Simulation summary

| Compound | System | Theory | Remark | Result |
|---|---|---|---|---|
| Ru(0001) (clean surface) | C atom (bonded to 2 H, N and C; one of 2 alike) of intact adsorbed HNEt2, adsorption density 0.99 nm⁻² | PBEsol ΔSCF on r2SCAN+rVV10 geometries | not checked against measurements | core-level C 1s binding-energy shift (relative to C bonded to 2 H, N and C in gaseous HNEt2, after adding the adsorbate-free surface's work function) -0.62 eV |
| (0001)-oriented α-Al<sub>2</sub>O<sub>3</sub> with its surface hydroxylated to 15.3 bridging OH per nm² | C atom (in C13H17HfO; bonded to H and 2 C; one of 3 alike) of the adsorbed product of the step O-H* + Hf(MeCp)2Me(OMe) → O-Hf(MeCp)2(OMe)* + CH4, adsorption density 0.73 nm⁻² | HSE06 ΔSCF on r2SCAN+rVV10 geometries | not checked against measurements; the product may have lower forms | core-level C 1s binding-energy shift (relative to C bonded to H, 2 C and Hf in gaseous Hf(MeCp)2Me(OMe), a mean over 4 such atoms) -2.67 eV |
| α-cristobalite SiO2(101) with 2.4 OSiMe3 and 2.4 OH per nm² | C atom (in a molecule with no bond to the surface; bonded to H and 2 C; one of 5 alike) of intact adsorbed benzaldehyde, coverage 0.61 per nm² | HSE06 ΔSCF on r2SCAN+rVV10 geometries | not checked against measurements; one of several forms of this termination; at best metastable, as a reacted form is lower | core-level C 1s binding-energy shift (relative to C bonded to H and 2 C in gaseous benzaldehyde, a mean over 5 such atoms) -0.51 eV |
| fluorinated monoclinic HfO2(001), with 7.6 bridging F per nm² | C atom (bonded to 2 H, C and S) of intact adsorbed EtSH, coverage 0.95 per nm² | HSE06 ΔSCF on r2SCAN+rVV10 geometries | not checked against measurements; one of several forms of this termination; the surface is metastable, as it has a lower form | C 1s XPS binding-energy shift relative to C bonded to 2 H, C and S in gas-phase C2H5SH -0.28 eV |
| β-Si<sub>3</sub>N<sub>4</sub>(0001) surface with 6.0 OH and 6.0 NH groups per nm² | C atom (bonded to 2 H, C and Al; C-C 1.54 Å, C-Al 1.97 Å; one of 2 alike) of intact adsorbed AlEt3, adsorption density 0.67 nm⁻² | PBEsol ΔSCF on r2SCAN+rVV10 geometries | not checked against measurements; the surface is metastable, as it has a lower form | XPS chemical shift of C 1s with respect to C bound to 2 H, C and Al in gaseous triethylaluminium -1.19 eV |